Task: estimate the DFT-r2SCAN result for the (11-1) surface of Al2Si2O7 (C2/c).
Answer: specific surface energy 1.12 J/m²